Computed values

- bare Si(100) p(2×2) surface with tilted dimers, surface Si atom (bonded to 3 Si, and to Mg of the adsorbate; 0.1 Å below the adsorbate-free surface's top heavy atom; one of 2 alike) beside the adsorbed product of the step MgCp2 → Mg(C5H5)* + C5H5*, coverage 0.85 × 10¹⁴ cm⁻²: r²SCAN+rVV10 (remark: the product may have lower forms) shortest Si–Si bond 2.37 angstrom, longest Si–Si bond 2.41 angstrom, length of the Si-Mg bond to the adsorbed species 2.73 angstrom